We ran RPBE on a zirconium substitutional adjacent to a lattice vacancy in fcc nickel (most stable configuration on the diffusion path) and found that its local moment on the solute is -0.2 μB and its change in the total moment from the defect is -4.3 μB.